DFT results

r2SCAN+rVV10 gives MoOF4 adsorbed on a full inhibitor layer of (dimethylamino)trimethylsilane (bound by SiMe3(NMe2) → SiC5H14N* + ½ H2; 2.0 per nm²) on clean (110) surface of tungsten (1.48 nm² of surface per supercell) a d_min(O_molecule–W_surface) of 2.07 Å, a height of the precursor Mo atom above the topmost heavy atom of the undisturbed layer of -0.9 Å and a q_Bader of the adsorbed molecule of -1.17 e. r2SCAN+rVV10 predicts that (cyclopentadienyl)trimethoxohafnium adsorbed on amorphous WO3 with 4.1 OH/nm² (model of the native oxide on W) (1.46 nm² of surface per supercell) (remark: a structure isn't fully relaxed; one patch of a glass that a learned potential made; the adsorbed molecule has a nearly broken bond) has a d_min(O_molecule–W_surface) of 2.03 Å, a d_min(Hf_molecule–O_surface) of 2.19 Å, a largest relative Hf–O bond length change (elongation) in the adsorbed molecule of 22 % and a q_Bader of the adsorbed molecule of 0.27 e.